Calculated properties

FePt3 [P4/mmm] | HISS | electronic DOS in a window of about ±0.4 eV centered on the Fermi energy: 0.426 states/eV per atom | electron spin polarization in an energy window around E_F: -3.65 % | maximum site-projected spin moment: 3.965 μ_B [lab value: FePt3 (Pm-3m): ordered moment = 3.3 μB (for Fe)]
CaReF6 [R-3], -1.6% uniaxial strain along [0001] | B1WC | maximum site-projected spin moment: 2.597 μ_B | median optical excitation energy: 12.97 eV
MgHfPt4Ga2 [Amm2] | GGA-PBEsol | electronic DOS in a window of about ±0.2 eV centered on the Fermi energy: 0.303 states/eV per atom
CuClI [P1], P1 order with 62% unlike pairs | r²SCAN | electronic DOS in a window of about ±0.4 eV centered on the Fermi energy: 0.542 states/eV per atom
MgHg2SeTe2 [Immm], on the lattice of MgCd2SeTe2 | r²SCAN | computed band gap: 0.00 eV
MoTi4N5 [I4/mmm] | SevenNet-0 (machine-learned potential) | K_0: 275 GPa
Sr2MgO2I2 [C2/m] | HSE06 | minimum distance from Mg to its nearest neighbors: 1.900 angstrom | largest Mg–ligand distance in the first coordination shell: 1.900 angstrom
ordered Mo0.5W0.5Ir2Si [P4/mmm] | r²SCAN | density: 16.51 g/cm³ | ⟨d_NN⟩: 2.563 angstrom | unit cell dimension a: 3.969 angstrom | length of lattice vector c: 7.055 angstrom | avg. NN distance at the Si site (12 neighbors): 2.590 angstrom